Simulation summary

compound & symmetry & theory & result \\
\hline
LiCoPd2Be2 & P4/mmm, #123 & r2SCAN & highest magnetic moment on any atom 0.86 μ_B; magnetization 0.00 T; magnitude of the spin polarization at the Fermi level 0.00 %; energy advantage of parallel spin alignment over the best alternative arrangement -20.2 meV per magnetic atom \\
Fe9Si & P4/mmm, #123 & r2SCAN & enthalpy of formation -0.1 eV/atom \\
Sc2SbSe(012) & Pmmn, #59 & r2SCAN & E_surf 0.9 J/m² \\
Pb2InGaTe5 & P21/c, #14 & r²SCAN+rVV10 & net spin moment 0.0 μ_B/atom \\
BaZr2O5 & Cmmm, #65 & r2SCAN & K0 170 GPa \\
NiSi2Sb & R-3m, #166 & r²SCAN+rVV10 & enthalpy of formation -0.2 eV/atom \\
Ca3Mg2As2S2 & R3m, #160 & r2SCAN & calculated min. direct gap 0.78 eV \\
Mn2RhGe & P4/mmm & r2SCAN & enthalpy of formation -0.4 eV/atom \\
TiIn2Sn & P-62m, #189 & r2SCAN & enthalpy of formation -0.2 eV/atom \\
Hg3Cd2Te5 & C2, #5 & r²SCAN+rVV10 & mean atomic volume 35 Å³/atom \\
orthorhombic Sb2S3 & - & DD-RSH-CAM with spin-orbit coupling & calculated minimum direct energy gap less the fundamental gap with the dielectric-dependent range-separated hybrid DD-RSH-CAM 0.09 eV \\
Cs3AuPb2Sn2 & Pmmn, #59 & r²SCAN+rVV10 & K0 16 GPa \\
GaSi3 & P-3m1, #164 & r2SCAN & enthalpy of formation 0.1 eV/atom \\
CaCu5-type LaNi5 & - & r2SCAN & highest magnetic moment on any atom 0.49 μ_B; magnetization 0.25 T; magnitude of the spin polarization at the Fermi level 56 %; energy advantage of parallel spin alignment over the best alternative arrangement 25 meV per magnetic atom \\
MnGeS3 & P21 & r²SCAN+rVV10 & calculated energy gap 2.2 eV \\
Mn3InAl5 & Cmcm, #63 & r2SCAN & mean atomic volume 16 Å³/atom \\